{"formula": "the reaction cyclo[C(CHCH)CH(O)CHCHCHCH]* + O* → cyclo[C(CHC)CH(O)CHCHCHCH]* + OH* on Ru(10-11)", "xc": "rev-vdW-DF2", "breaking C-H bond distance at the TS [angstrom]": 1.39, "H–O distance in the transition state, forming bond [angstrom]": 1.24, "ν_imag of the transition state (magnitude, slab frozen) [1/cm]": 1478, "net atomic Bader charges summed over the adsorbate in the transition state [e]": -2.01, "zero-point vibrational energy correction to the forward reaction barrier [eV]": -0.12}
{"formula": "surface reaction C₂H₄* + O* ⟶ CH₂CH* + OH* on the Rh(211) slab", "xc": "rev-vdW-DF2", "breaking C-H bond distance at the TS [angstrom]": 1.35, "H–O distance in the transition state, forming bond [angstrom]": 1.26, "ν_imag of the transition state (magnitude, slab frozen) [1/cm]": 1416, "net atomic Bader charges summed over the adsorbate in the transition state [e]": -0.77, "zero-point vibrational energy correction to the forward reaction barrier [eV]": -0.18}